Calculated properties

compound; symmetry; case; theory; remark; ¹⁷O quadrupole coupling constant [MHz]
polar orthorhombic HfO2; Pca2_1; silicon dopant on a hafnium site, charge -1, spin 1/2, about C1 symmetry, nucleus: O with 1 Si at 1.70 Å and 2 Hf at 2.09 to 2.24 Å, 1.7 Å from the atom with the most spin; DD-PBE0 on HSE06 geometries; "the electron may be partly the host's own; the sign means little, as η is near 1"; -3.50